First-principles data

According to HSE06 hybrid DFT, Zr2WNi (space group P4/mmm, #123) has a formation energy from the elements of -0.1 eV atom⁻¹.
According to optB88-vdW, VRu3 (space group Pm-3m) has a formation energy from the elements of -0.1 eV atom⁻¹.
At the r2SCAN meta-GGA level, BeGePAs (space group I2_12_12_1, #24) shows a formation energy from the elements of -0.3 eV atom⁻¹.
According to vdW-DF3-opt1, RhCu2Al4 (space group Cmmm) has a formation energy from the elements of -0.5 eV atom⁻¹.
According to optB88-vdW, Mg3Zn5S7Se (space group P3m1, #156) (remark: doubtful: it includes the strain energy of another functional's geometry) has a formation energy from the elements of -1.2 eV atom⁻¹.
At the PET-OMAD-S+D3(BJ) (machine-learned potential) level, BaSr2CaTe4 (space group P2/m, #10) shows a formation energy from the elements of -1.7 eV atom⁻¹.
According to DFT (PBEsol), KTaF6 (space group R-3) has a formation energy from the elements of -3.3 eV atom⁻¹.
According to r2SCAN meta-GGA, In2AlNSb2 (space group P3m1, #156) has a formation energy from the elements of 0.0 eV atom⁻¹.
According to HSE06 hybrid DFT, α-zinc orthovanadate has a formation energy from the elements of -2.0 eV atom⁻¹.
At the BEEF-vdW level, YScCu2Ge2 (space group P3m1, #156) shows a formation energy from the elements of -0.6 eV atom⁻¹.
According to r2SCAN meta-GGA, MgSn2 (space group C2/m, #12) has a formation energy from the elements of 0.1 eV atom⁻¹.
According to r2SCAN meta-GGA, SrFe2S4 (space group I4/m, #87) has a formation energy from the elements of -1.1 eV atom⁻¹.
According to MACE-MPA-0 (machine-learned potential), NiMgGe (space group P4/nmm) has a formation energy from the elements of -0.3 eV atom⁻¹.
According to MACE-MPA-0 (machine-learned potential), MgPt2Cd (space group I4/mmm, #139) has a formation energy from the elements of -0.6 eV atom⁻¹.
At the revTPSS level, SnMoS2Se2 (space group P3m1, #156) (remark: doubtful: it includes the strain energy of another functional's geometry) shows a formation energy from the elements of -0.4 eV atom⁻¹.
According to DFT-LDA, NbSn3S8 (space group P-3m1, #164) has a formation energy from the elements of -0.6 eV atom⁻¹.
According to r2SCAN+D3(BJ), ScSn2 (space group Cmcm, #63) has a formation energy from the elements of -0.5 eV atom⁻¹.
According to r2SCAN+SOC, MgRuIrGe (space group F-43m) has a formation energy from the elements of -0.3 eV atom⁻¹.
According to vdW-DF2, Zn4SnSb (space group P4/mmm, #123) has a formation energy from the elements of 0.0 eV atom⁻¹.
According to MACE-MPA-0 (machine-learned potential), Ca2Au3Si (space group R-3m, #166) has a formation energy from the elements of -0.6 eV atom⁻¹.
At the DFT (PBEsol) level, Cs4Pt2S2TeSe (space group Cm) shows a formation energy from the elements of -0.9 eV atom⁻¹.
At the DFT-LDA level, AgAsCO (space group P2_1/m, #11) shows a formation energy from the elements of 0.0 eV atom⁻¹.
According to MACE-MPA-0 (machine-learned potential), BeCd4S5 (space group I-4, #82) has a formation energy from the elements of -0.7 eV atom⁻¹.
At the PET-OMat-S (machine-learned potential) level, AlSb (space group F-43m) shows a formation energy from the elements of -0.1 eV atom⁻¹. Experimentally, it has a formation enthalpy of -50.4 kJ/mol (298 K).